First-principles data

When the amorphous phase of Cu2Al3 (formed by rapid cooling of the melt) is calculated with r2SCAN on PBEsol geometries (remark: a learned potential made the glass), the Fermi-level density of states is 0.29 states/(eV atom) and the energy above the P-3m1 crystal is 0.111 eV/atom.
We ran PBEsol on rescaled r2SCAN geometries on a freestanding [100]-oriented nanowire, 0.78 nm in diameter, of titanium disilicide (TiSi2) (Cmcm, #63) (Ti4Si8 per period, 12 atoms in total) and found that its electronic density of states at the Fermi energy, N(EF) is 0.904 states/(eV atom).
When a free-standing 1.32 nm diameter [001] nanowire of ZrSi2 (Cmcm) (30 atoms per repeat, as Zr10Si20) is calculated with RPBE on rescaled r2SCAN geometries, the electronic density of states at the Fermi energy, N(EF) is 0.370 states/(eV atom).
We ran LDA on PBEsol geometries on tin atoms randomly occupying aluminum lattice sites in aluminum (Al) (Fm-3m, #225) (defect-to-lattice-site ratio 12.0:100) and found that its electronic density of states at the Fermi energy, N(EF) is 0.43 states/(eV atom).
We ran DFT-PBEsol on scandium atoms randomly occupying aluminum lattice sites in AlSc (Pm-3m, #221) (defect concentration 12% on the Al sublattice, 6.1 per 100 sites overall, FM starting configuration) (remark: relaxed without spin) and found that its electronic density of states at the Fermi energy, N(EF) is 0.75 states/(eV atom).
We ran PBEsol on rescaled r2SCAN geometries on a freestanding [100]-oriented nanowire, 0.81 nm in diameter, of osmium monosilicide (OsSi) (Pm-3m, #221) (Os6Si6 per period, 12 atoms in total) (remark: functionals differ widely on its moments; its moments gain little, and may vanish with more k-points) and found that its electronic density of states at the Fermi energy, N(EF) is 0.948 states/(eV atom).
We ran DFT-r2SCAN on a freestanding [001]-oriented nanowire, 0.44 nm in diameter, of HfAl3 (I4/mmm, #139) (D0_22, 8-atom repeat unit (Al6Hf2)) (remark: partly reconstructed from the ideal cut; magnetic here, unlike the bulk, perhaps spuriously) and found that its electronic density of states at the Fermi energy, N(EF) is 0.295 states/(eV atom).
We ran r2SCAN on PBEsol geometries on the amorphous phase of Ta60N15O25 (formed by rapid cooling of the melt) (remark: a learned potential made the glass) and found that its Fermi-level density of states is 0.40 states/(eV atom).
We ran PBEsol + non-self-consistent spin-orbit coupling on rescaled r2SCAN geometries on a freestanding [100]-oriented nanowire, 0.61 nm in diameter, of tantalum mononitride (TaN) (Fm-3m, #225) (Ta6N6 per period, 12 atoms in total) (remark: partly reconstructed from the ideal cut) and found that its electronic density of states at the Fermi energy, N(EF) is 0.502 states/(eV atom).
We ran LDA on PBEsol geometries on aluminum atoms randomly occupying silicon lattice sites in nickel monosilicide (NiSi) (Pnma, #62) (24% of Si sites, equivalent to 12.0 per 100 total lattice sites) (remark: a cell changed shape, which a film might not allow) and found that its electronic density of states at the Fermi energy, N(EF) is 0.24 states/(eV atom).
We ran RPBE on rescaled r2SCAN geometries on an unsupported 1.23-nm-thick nanosheet with (100) faces, made of dinickel silicide (Ni2Si) (Pnma, #62) (30-layer slab, Ni-terminated on both sides, outermost Ni–Ni interlayer spacing 0.63 Å before relaxation) and found that its electronic density of states at the Fermi energy, N(EF) is 0.551 states/(eV atom).
When randomly placed Zn atoms on Al sites in Al3Sc (Pm-3m) (2.9 per 100 lattice sites, or 4% of the Al sites) is calculated with DFT-PBEsol, the electronic density of states at the Fermi energy, N(EF) is 0.31 states/(eV atom).
When a freestanding [111]-oriented nanowire, 0.45 nm in diameter, of triniobium aluminide (Nb3Al) (Pm-3n, #223) (Al2Nb6 per period, 8 atoms in total) is calculated with RPBE on rescaled r2SCAN geometries (remark: partly reconstructed from the ideal cut; functionals differ widely on its moments), the electronic density of states at the Fermi energy, N(EF) is 0.556 states/(eV atom).
We ran DFT-PBEsol on gallium atoms randomly occupying tantalum lattice sites in tantalum metal (Ta) (Im-3m, #229) (defect-to-lattice-site ratio 12.0:100) and found that its electronic density of states at the Fermi energy, N(EF) is 1.0 states/(eV atom).
We ran PBEsol on rescaled r2SCAN geometries on an unsupported 0.2-nm-thick nanosheet with (11-20) faces, made of Al3Ni2 (P-3m1, #164) (1-atom-thick layer) and found that its electronic density of states at the Fermi energy, N(EF) is 0.855 states/(eV atom).
We ran LDA on PBEsol geometries on tantalum atoms randomly occupying ruthenium lattice sites in ruthenium metal (Ru) (P63/mmc, #194) (defect-to-lattice-site ratio 3.1:100) and found that its electronic density of states at the Fermi energy, N(EF) is 0.81 states/(eV atom).
We ran DFT-PBEsol on randomly placed Cu atoms on Hf sites in HfN (Fm-3m) (12.0 per 100 lattice sites, or 24% of the Hf sites) (remark: the lattice partly rebuilt itself on relaxing; not fully relaxed) and found that its electronic density of states at the Fermi energy, N(EF) is 0.15 states/(eV atom).
We ran r2SCAN on PBEsol geometries on the amorphous phase of Ti36W24N40 (formed by rapid cooling of the melt) (remark: its elements have begun to separate, so it may depend on the cell's size; a learned potential made the glass) and found that its Fermi-level density of states is 0.44 states/(eV atom).
When an unsupported 3.21-nm-thick nanosheet with (001) faces, made of titanium trialuminide (Al3Ti) (I4/mmm, #139) (tI8 D0₂₂ lattice, 15 layers thick, both surfaces Al-terminated) is calculated with RPBE on rescaled r2SCAN geometries, the electronic density of states at the Fermi energy, N(EF) is 0.414 states/(eV atom).
When an unsupported 0.44-nm-thick nanosheet with (101) faces, made of zirconium trialuminide (Al3Zr) (I4/mmm, #139) (D0₂₃ structure, symmetric Al-terminated slab of 9 layers, cut 0.49 Å above the next Al atomic plane) is calculated with PBEsol on rescaled r2SCAN geometries (remark: the relaxation wasn't fully converged; functionals differ widely on its moments), the electronic density of states at the Fermi energy, N(EF) is 1.06 states/(eV atom).
We ran RPBE on rescaled r2SCAN geometries on a free-standing 0.67 nm thick (10-11) film of Ti (P63/mmc) (6 atomic layers, both faces Ti-terminated and cut 0.37 Å above the next layer) (remark: functionals differ widely on its moments) and found that its electronic density of states at the Fermi energy, N(EF) is 1.70 states/(eV atom).
When chlorine atoms randomly occupying aluminum lattice sites in copper dialuminide (CuAl2) (I4/mcm, #140) (9% of Al sites, equivalent to 6.2 per 100 total lattice sites) is calculated with DFT-PBEsol (remark: the lattice partly rebuilt itself on relaxing), the electronic density of states at the Fermi energy, N(EF) is 0.31 states/(eV atom).
We ran DFT-r2SCAN on an unsupported 4.91-nm-thick nanosheet with (110) faces, made of molybdenum (Mo) (Im-3m, #229) (22-layer slab) and found that its electronic density of states at the Fermi energy, N(EF) is 0.593 states/(eV atom).
We ran DFT-PBEsol on a free-standing 1.1 nm thick (11-20) film of Co (P63/mmc) (9 atomic layers) (remark: a lower magnetic state may have been missed) and found that its electronic density of states at the Fermi energy, N(EF) is 0.827 states/(eV atom).
When the amorphous phase of Mo54Si36N10 (formed by rapid cooling of the melt) is calculated with r2SCAN on PBEsol geometries (remark: a learned potential made the glass), the Fermi-level density of states is 0.54 states/(eV atom).
When silver atoms randomly occupying copper lattice sites in copper (Cu) (Fm-3m, #225) (defect-to-lattice-site ratio 12.0:100) is calculated with r2SCAN on PBEsol geometries, the electronic density of states at the Fermi energy, N(EF) is 0.28 states/(eV atom).
When a freestanding [111]-oriented nanowire, 1.32 nm in diameter, of cobalt monosilicide (CoSi) (P213, #198) (Co49Si49 per period, 98 atoms in total) is calculated with PBEsol on rescaled r2SCAN geometries, the electronic density of states at the Fermi energy, N(EF) is 0.619 states/(eV atom).
We ran RPBE on rescaled r2SCAN geometries on a free-standing 1.35 nm diameter [010] nanowire of PtSi (Pnma) (34 atoms per repeat, as Pt17Si17) and found that its electronic density of states at the Fermi energy, N(EF) is 0.489 states/(eV atom).
When the amorphous phase of Ru72W18N10 (formed by rapid cooling of the melt) is calculated with r2SCAN on PBEsol geometries (remark: a learned potential made the glass), the Fermi-level density of states is 0.80 states/(eV atom).